Simulation summary

ZnCdCl4, freestanding sheet, +3.6% biaxial strain in its plane
functional: r2SCAN meta-GGA
valence band maximum below the vacuum level: 8.4 eV

PtSnS4, freestanding sheet
functional: HSE06 hybrid DFT
valence band maximum below the vacuum level: 6.7 eV